Simulation summary

## [ReO3(O2)]⁻ dissolved in water, roughly trigonal bipyramidal, singlet, ligand bound by 2 O; ligand, in any protonation state: peroxide
B3LYP-D4/C-PCM with 12 explicit outer waters results
mean bond length from Re to the ligand's O: 1.966 Å
mean bond length from Re to oxo: 1.727 Å
number of hydrogen bonds donated to the outer waters: 0.00
number of hydrogen bonds accepted from the outer waters: 4